[DFT-r2SCAN] low quartz (silicon dioxide), zirconium incorporated on the silicon sublattice paired with a native oxygen interstitial, charge -1, C1 symmetry: bond length r(O–Si) in the defect centre = 1.795 Å, net μ_spin = 1 μ_B